Simulation summary

CaAg2GaF8 (P2/m) / r²SCAN / bulk/shear modulus ratio 2.10 / longitudinal sound velocity v$_{L}$ 3.18 km/s / shear-wave speed c$_{s}$ 1.72 km/s / average speed of sound 1.91 km/s / T$_{D}$ 234 K / minimum phonon thermal conductivity 0.62 W/m-K
La$_{3}$Au$_{5}$Zn$_{6}$ (Immm, no. 71) / r²SCAN (remark: metallic, and in good metals electrons carry most of the heat) / bulk/shear modulus ratio 3.46 / longitudinal sound velocity v$_{L}$ 3.49 km/s / shear-wave speed c$_{s}$ 1.60 km/s / average speed of sound 1.80 km/s / T$_{D}$ 197 K / minimum phonon thermal conductivity 0.50 W/m-K
SrLa$_{5}$Bi$_{6}$ (C2/m, no. 12) / r2SCAN+rVV10 (remark: metallic, and in good metals electrons carry most of the heat) / bulk/shear modulus ratio 2.11 / longitudinal sound velocity v$_{L}$ 3.22 km/s / shear-wave speed c$_{s}$ 1.73 km/s / average speed of sound 1.94 km/s / T$_{D}$ 173 K / minimum phonon thermal conductivity 0.34 W/m-K
ZnBeO$_{2}$ (I$\bar{4}$2d, no. 122) / r²SCAN / bulk/shear modulus ratio 2.07 / longitudinal sound velocity v$_{L}$ 7.81 km/s / shear-wave speed c$_{s}$ 4.24 km/s / average speed of sound 4.73 km/s / T$_{D}$ 678 K / minimum phonon thermal conductivity 2.1 W/m-K
MgRh$_{3}$Zn$_{2}$ (P4/mmm, no. 123) / r²SCAN (remark: metallic, and in good metals electrons carry most of the heat) / bulk/shear modulus ratio 2.14 / longitudinal sound velocity v$_{L}$ 5.37 km/s / shear-wave speed c$_{s}$ 2.88 km/s / average speed of sound 3.21 km/s / T$_{D}$ 399 K / minimum phonon thermal conductivity 1.1 W/m-K
Sc3Cu8Ag (P3m1) / r²SCAN (remark: metallic, and in good metals electrons carry most of the heat) / bulk/shear modulus ratio 2.62 / longitudinal sound velocity v$_{L}$ 5.06 km/s / shear-wave speed c$_{s}$ 2.55 km/s / average speed of sound 2.86 km/s / T$_{D}$ 350 K / minimum phonon thermal conductivity 0.96 W/m-K
La3Y12Sc (P4/mmm) / r²SCAN (remark: metallic, and in good metals electrons carry most of the heat) / bulk/shear modulus ratio 1.47 / longitudinal sound velocity v$_{L}$ 3.89 km/s / shear-wave speed c$_{s}$ 2.32 km/s / average speed of sound 2.57 km/s / T$_{D}$ 236 K / minimum phonon thermal conductivity 0.45 W/m-K
Co$_{2}$Ir (C2/m, no. 12) / r²SCAN (remark: metallic, and in good metals electrons carry most of the heat) / bulk/shear modulus ratio 2.14 / longitudinal sound velocity v$_{L}$ 5.20 km/s / shear-wave speed c$_{s}$ 2.79 km/s / average speed of sound 3.11 km/s / T$_{D}$ 401 K / minimum phonon thermal conductivity 1.1 W/m-K
FeZn$_{6}$ (Fm$\bar{3}$m, no. 225) / r²SCAN (remark: metallic, and in good metals electrons carry most of the heat) / bulk/shear modulus ratio 2.22 / longitudinal sound velocity v$_{L}$ 4.56 km/s / shear-wave speed c$_{s}$ 2.42 km/s / average speed of sound 2.70 km/s / T$_{D}$ 330 K / minimum phonon thermal conductivity 0.88 W/m-K
Nb$_{3}$VSe$_{8}$ (R$\bar{3}$m, no. 166) / r2SCAN+rVV10 (remark: metallic, and in good metals electrons carry most of the heat) / bulk/shear modulus ratio 1.76 / longitudinal sound velocity v$_{L}$ 3.36 km/s / shear-wave speed c$_{s}$ 1.91 km/s / average speed of sound 2.12 km/s / T$_{D}$ 224 K / minimum phonon thermal conductivity 0.50 W/m-K
TaNb$_{6}$Zn (Pm$\bar{3}$, no. 200) / r²SCAN (remark: metallic, and in good metals electrons carry most of the heat) / bulk/shear modulus ratio 3.19 / longitudinal sound velocity v$_{L}$ 5.12 km/s / shear-wave speed c$_{s}$ 2.41 km/s / average speed of sound 2.71 km/s / T$_{D}$ 309 K / minimum phonon thermal conductivity 0.81 W/m-K
C$_{18}$H$_{12}$CoN$_{2}$S$_{2}$ (P2$_{1}$/c, no. 14) / r2SCAN+rVV10 / bulk/shear modulus ratio 2.46 / longitudinal sound velocity v$_{L}$ 3.72 km/s / shear-wave speed c$_{s}$ 1.91 km/s / average speed of sound 2.14 km/s / T$_{D}$ 298 K / minimum phonon thermal conductivity 0.92 W/m-K